DFT results

trigonal In4NAs2Bi (P3m1, trigonal) was studied in r2SCAN+SOC, where its density of states within about 0.2 eV of the Fermi energy equals 0.111 states/eV per atom.
monoclinic InAl2AsPSb (C2, monoclinic) was studied in N12, where its formation enthalpy equals -0.2 eV/atom.